ωB97M-V/C-PCM//B3LYP-D4 gives the hydrolysis of the Si-Si bond in SiF3-SiH2SiH3 (a cluster model of silicon) in aqueous solution (pure water, 3 explicit water molecules added, via the associative pathway) (remark: this method missed its lab check; the change with temperature is unreliable) a log10 of the pseudo-first-order Eyring rate constant per bond in s⁻¹ at 80 °C in pure water of -3.5 and a log10 of the pseudo-first-order Eyring rate constant per bond in s⁻¹ at 160 °C in pure water of -1.9.
PBE0-D3(BJ) on r2SCAN+rVV10 geometries gives the reaction Al-O + HCl → Al-Cl + H-O of one molecule with one Al-O bond in a-Zr2Al2O7 (at a representative 1.83 Å Al–O bond, attacked Al coordinated by 4 O, leaving O by 3 Al and 1 Zr at 92°, 101° and 110° to the bond) (remark: a learned potential made the glass) a computed zone-center band gap of the bare supercell before adding the molecule of 5.81 eV.
r²SCAN gives Cl on O's site in amorphous In-Ga oxide (In:Ga = 1:2) (remark: a learned potential made the glass; not checked against measurements; a lower hop is often missed; one hop doesn't show how mobile it is) a σ over sites of the minimum single-hop migration barrier, Cl at q = +1 of 0.75 eV.
RPBE on rescaled rev-vdW-DF2 geometries predicts that a single Rh_Mo defect on a site 0.7 Å under the stepped (321) surface of Mo (remark: the same calculation in rev-vdW-DF2 missed its lab check on pure metals) has a formation energy of substitutional Rh on the Mo site (referenced to the elemental solids) of -0.31 eV and an energy change on moving the impurity to this site from an equivalent site 4.0 Å below the surface of -0.78 eV.